At the PBE level, RuSbAs (Pmn21, #31) (+1% biaxial strain in the (010) plane) shows a strain energy per atom of 3.323 meV atom⁻¹ and an average in-plane stress (tensile positive) of 2.788 GPa.